Crystal; Space group; Method; Magnetic moment [Bohr magnetons per atom]
Co7Ge4; Cm; r2SCAN; 0.00
Ca2AuO2Cl; R-3m; r2SCAN; 0.00
Bi12TeO20; I23; r2SCAN+rVV10; 0.00
Ti2BC; Cmcm; LDA; 0.00
TlTaF8; Cmmm; r2SCAN+rVV10; 0.00
Y2BiO2; Cmce; r2SCAN; 0.00
AlIrO4; Cmmm; HSE06; 0.00
silver fluoroborate; I-4; r2SCAN; 0.00